Calculated properties

We ran r²SCAN on MgHfPd2Sb2 in I-42d and found that its dE_g/dP is 3.2 meV/GPa, its calculated bandgap volume deformation potential αV is -0.35 eV, its calculated V(∂Eg^dir/∂V) is 0.48 eV and its bulk modulus (K) is 109 GPa.

We ran r²SCAN on EuCuSeF in P4/nmm and found that its dE_g/dP is 38.4 meV/GPa, its calculated bandgap volume deformation potential αV is -2.62 eV, its calculated V(∂Eg^dir/∂V) is -2.62 eV, its d ln M/d ln V is 0.02 and its bulk modulus (K) is 68.2 GPa.

We ran r²SCAN on Na2PtC2 in P-3m1 and found that its dE_g/dP is -0.8 meV/GPa, its calculated bandgap volume deformation potential αV is 0.03 eV, its calculated V(∂Eg^dir/∂V) is -0.15 eV and its bulk modulus (K) is 35.6 GPa.

We ran r2SCAN+rVV10 on Tl2Te2O5 in P21/c and found that its dE_g/dP is -105 meV/GPa, its calculated bandgap volume deformation potential αV is 2.45 eV, its calculated V(∂Eg^dir/∂V) is 2.49 eV and its bulk modulus (K) is 23.3 GPa.